{"formula": "MnFe2Ga", "sg": "Immm", "case": "(010) surface, 4.0 Å film", "xc": "PBEsol+SOC", "electronic density of states near the Fermi level (within about 0.2 eV) [states/eV per atom]": 0.981, "largest local magnetic moment (spin contribution) [μ_B]": 3.369, "max. abs. orbital moment on a single atom [μ_B]": 0.045}
{"formula": "tetragonal WRu3Si2", "sg": "#123", "xc": "r²SCAN", "electronic density of states near the Fermi level (within about 0.4 eV) [states/eV per atom]": 0.388}
{"formula": "monoclinic YTa3N6", "sg": "#11", "xc": "MACE-MPA-0 (machine-learned potential)", "polycrystalline shear modulus in the Voigt-Reuss-Hill approximation [GPa]": 107.0, "E_VRH [GPa]": 278.6, "VRH Poisson's ratio": 0.301}
{"formula": "monoclinic ordered Bi2Mo0.5W0.5O6", "sg": "#5", "xc": "PET-OMat-S (machine-learned potential)", "bulk modulus K [GPa]": 62}
{"formula": "IrAlF6", "sg": "R-3", "case": "Ru substituting for Ir, 1 in 4", "xc": "PBEsol", "total spin moment per cell [μ_B]": 1, "largest local magnetic moment (spin contribution) [μ_B]": 0.692}
{"formula": "tetragonal ordered HfIn0.5Al0.5", "sg": "#123", "xc": "vdW-DF2", "electronic density of states near the Fermi level (within about 0.4 eV) [states/eV per atom]": 0.719}
{"formula": "Ag2SnSe3", "sg": "Cmc21", "case": "(010) surface, 3.7 Å film", "xc": "HSEsol", "electron affinity χ [eV]": 3.99}
{"formula": "ScTiO", "sg": "P4/nmm", "case": "neutral O vacancy, 24-atom cell, from the pure elements", "xc": "HSE06", "remark": "doubtful: it includes the strain energy of another functional's geometry", "formation energy [eV]": 6.12}